adsorbate-free amorphous HfO₂, HfCl4 adsorbed on a full inhibitor layer of aniline (bound by aniline → C6H6N* + H*; 1.7 per nm²), less one molecule per cell,, simulation cell cross-section 1.19 nm² by r2SCAN+rVV10 (remark: not checked against measurements; one patch of a glass that a learned potential made; the reference layer relaxed to a lower form) -> molecular adsorption energy, E(surface + molecule) − E(surface) − E(molecule) -3.10 eV